First-principles data

[r2SCAN meta-GGA] tetragonal MoSi2 [No. 139], interstitial H (H(i)) diffusion, (001) in-plane diffusion, highest-lying saddle configuration, hydrogen neighboured by 2 Si and 1 Mo: nearest H–Si separation = 1.63 Å, nearest H–Mo separation = 1.71 Å, H offset from the nearest ideal Si position = 1.41 Å, hydrogen hopping distance = 2.26 Å